DFT results

Crystal & Symmetry & Case & Functional & Remark & Result \\
\hline
Heusler TiRu$_{2}$Si & - & - & LDA & - & density of states within about 0.2 eV of the Fermi level 0.036 states/eV per atom \\
Ta5Ru & C2/m & -0.5% biaxial strain in the (001) plane & BEEF-vdW & - & density of states within about 0.2 eV of the Fermi level 0.716 states/eV per atom \\
Ir4MgZnTi2 & I4/mmm & - & r2SCAN & - & density of states within about 0.2 eV of the Fermi level 0.117 states/eV per atom \\
Ca1 H1 Mn1 P1 & P6$_{3}$mc & - & PBEsol & not the ground state & density of states within about 0.2 eV of the Fermi level 0.502 states/eV per atom; spin polarisation near the Fermi level 5.60 %; largest spin moment on one atom 3.136 μB \\
PdAu3Sn6 & P3m1 & - & r2SCAN & doubtful: the average over energy may be far from the value at the Fermi level itself, and can even change the other way & density of states within about 0.2 eV of the Fermi level 0.391 states/eV per atom \\
Co2 Ga4 Ir1 Ni1 & R$\bar{3}$m & - & GAM & - & density of states within about 0.2 eV of the Fermi level 0.369 states/eV per atom; spin polarisation near the Fermi level -9.14 %; largest spin moment on one atom 0.792 μB \\
LuRuZn4 & F-43m & - & rev-vdW-DF2 & doubtful: the average over energy may be far from the value at the Fermi level itself, and can even change the other way & density of states within about 0.2 eV of the Fermi level 0.611 states/eV per atom \\
Al2 Co2 Cu3 Nb1 & P3m1 & - & r2SCAN & - & density of states within about 0.2 eV of the Fermi level 0.647 states/eV per atom \\
ScHfAu4Si2 & Amm2 & -0.8% biaxial strain in the (001) plane & HSE12s+SOC & - & density of states within about 0.2 eV of the Fermi level 0.220 states/eV per atom \\
Ti4PtAl5 & P4/mmm & - & r2SCAN & - & density of states within about 0.2 eV of the Fermi level 0.655 states/eV per atom \\
Ga5 Ir1 U1 & P4/mmm & +1.5% uniaxial strain parallel to [100] & r2SCAN+SOC & - & density of states within about 0.2 eV of the Fermi level 0.539 states/eV per atom \\
TiAuB & P-3m1 & - & GAM & - & density of states within about 0.2 eV of the Fermi level 0.511 states/eV per atom \\